Ca2MnWO6 (P2_1/c), (001) slab, top layer half a layer of Ca, then O, O, O, MnW, O, O, O, 2 Ca and O, from the bulk band edges by r2SCAN+U → ionization energy 3.28 eV
HfO2 (Pca2_1), defect pair of a fluorine substitutional on oxygen and a hydrogen interstitial (F_{O}–H_{i}) by PBE0 → transition level above valence band (+2/0) 4.21 eV, transition level above valence band (0/-2) 5.74 eV
α-Bi2Ti4O11, nitrogen substitutional on oxygen (N_{O}), site 8f at 0.18 0.26 0.72 by r2SCAN with HSE06 band edges → emission width at 300 K (electron capture at charge 0) 0.59 eV
ZrCuSi (Pnma), neutral Cu vacancy, Cu-rich by r²SCAN → formation energy 1.36 eV
dmitryivanovite (CaAl2O4), (001) slab, top layer O, then 2 O, from the bulk band edges by r²SCAN → ionization energy 7.13 eV
Zr(PO4)F (C2/c), promethium substitutional on zirconium (Pm_{Zr}) by r2SCAN with HSE06 band edges (remark: further charges may be stable) → unpaired electrons outside 4f shells (charge 0) 1, unpaired electrons outside 4f shells (charge -1) 0.00
BaSi6ON8 (Imm2), (110) slab, top layer half a layer of Ba, then N, from the bulk band edges by r²SCAN → electron affinity 0.22 eV
YV0.5Al0.5O3 (Pnma), chemically disordered alloy by r2SCAN+U → formation energy -3.50 eV per atom
ZrVO4 (C2/m), (010) slab, top layer ZrVO4, then ZrVO4 by r2SCAN+U → surface energy 0.99 J/m²
Ag2AsPSe4 (P1), (1-10) surface, ending in Se over P, Se and Ag, from the bulk band edges by HSE → electron affinity 4.54 eV
CsPbAsO4 (P2_1/m), molybdenum substitutional on arsenic (Mo_{As}) by r2SCAN with HSE06 band edges (remark: further charges may be stable) → transition level above valence band (+1/0) 3.72 eV, transition level below conduction band (+1/0) 1.01 eV, transition level above valence band (0/-1) 3.77 eV, transition level below conduction band (0/-1) 0.96 eV, transition level above valence band (-1/-2) 4.40 eV, transition level below conduction band (-1/-2) 0.33 eV
zircon-type YAsO4 (I4_1/amd), (101) slab, top layer Y, then 2 O, from the bulk band edges by HSE → electron affinity 0.76 eV
hollandite-type KCr4O8, (110) slab, top layer half a layer of K, then O by r²SCAN → outer atoms move out from slab middle (K) -0.31 Å
ZnRhF6 (R-3), (0001) slab, top layer half a layer of Zn, then 3 F by r²SCAN → computed gap at face 0.24 eV
GaN, defect pair of an aluminum substitutional on gallium and a magnesium substitutional on gallium (Al_{Ga}–Mg_{Ga}) by HSE (remark: shallow levels aren't counted) → highest stable charge 0 e, lowest stable charge -1 e
γ-Ba4Ta2O9 (P6_3/m), oxygen vacancy defect (Vac_{O}), site 6h at 0.47 0.05 0.25, in the growth that favours it most by r2SCAN with HSE06 band edges (remark: From another starting structure this defect rearranged the whole cell, so a lower form exists, its energies are upper limits, and its levels may be wrong) → formation energy with Fermi level at valence band top (charge +2) -6.17 eV, formation energy with Fermi level at valence band top (charge +1) -2.99 eV, formation energy with Fermi level at valence band top (charge 0) 0.79 eV, formation energy with Fermi level at valence band top (charge -1) 5.97 eV, formation energy with Fermi level at valence band top (charge -2) 11.90 eV
corundum (Al2O3), defect pair of a carbon substitutional on aluminum and a magnesium substitutional on aluminum (C_{Al}–Mg_{Al}) by HSE → metastable transition level above valence band (-2/-3) 6.53 eV, metastable transition level below conduction band (-2/-3) 1.58 eV
ThSe2 (Pnma), (100) slab, top layer Se, then Se by r2SCAN+rVV10 → tensile surface stress averaged over directions 1.5 N/m
Pd4S0.25Se0.75 (P-42_1c), chemically disordered alloy by r²SCAN → mixing energy 1.8 meV/atom, interaction parameter 0.048 eV per shared site, density 10.5 g/cm³, volume above Vegard's law 0.0 %
KAg5S3 (P-62c), phosphorus substitutional on sulfur (P_{S}), site 6h at 0.09 0.87 0.25, in the growth that favours it most by r2SCAN with HSE06 band edges → formation energy with Fermi level at valence band top (charge -1) 2.85 eV
WS2 (P-6m2), oxygen substitutional on sulfur (O_{S}), site 2g at 0 0 0.4, in the growth that favours it most by r2SCAN+rVV10 with HSE06 band edges → formation energy with Fermi level in mid gap 0.45 eV
Ca2LuRuO6 (P21/c), (10-1) surface, ending in O over O, O and Ca, from the bulk band edges by r²SCAN → electron affinity 4.19 eV
A15 Nb3Pt (Pm-3n), neutral Nb vacancy, Nb-rich by r²SCAN → unrelaxed formation energy 2.54 eV, change of net moment 0.0 μB
orthorhombic MnFeP (Pnma), (101) slab, top layer MnP, then Mn by r²SCAN → tensile surface stress averaged over directions 0.9 N/m